Crystal; System; Method; Remark; IR intensity per cell with the field normal to the surface [km/mol]
low-cristobalite SiO2(101) (single-silanol coverage: 4.9 nm⁻²); "band of the bend of OH bonded to Si (mixed with the Si-O stretch of OH bonded to Si; motion of the slab's own bonds; 2 modes per cell) at the reacting site after the step O-HfI3* + H → O-HfI2* + HI (earlier: HfI4 binds at O-H and loses I as HI), lateral cell size 1.6 nm²"; rev-vdW-DF2; "not checked against measurements; the product may have lower forms"; 53
otherwise H-terminated Si(110); "band of the symmetric C-H stretch of CH3 bonded to Ga (mixed with the symmetric C-H stretch of CH3 bonded to Si; 2 modes per cell) at the reacting site after the step Ga(CH3)3(g) → Ga(CH3)2* + CH3* (at two bonded surface atoms (bare Si and bare Si)), lateral cell size 1.3 nm²"; PBEsol; "not checked against measurements; the product may have lower forms"; 4.9
uncovered (110) face of copper; "band of the antisymmetric deformation of CH3 bonded to Si (mixed with the umbrella of CH3 bonded to N; 6 modes per cell) at the reacting site after the step SiMe3(NMe2) → SiMe3* + NMe2*, lateral cell size 1.1 nm²"; rev-vdW-DF2; "not checked against measurements; the product may have lower forms"; 1.4
clean β-Si3N4(0001) surface; "band of the antisymmetric deformation of CH3 bonded to two Si (the lower in wavenumber of 2 such; one mode per cell) at the reacting site after the step SiMe3(NMe2) → SiMe3* + NMe2*, lateral cell size 1.5 nm²"; r2SCAN+rVV10; "not checked against measurements; the product may have lower forms"; 1.7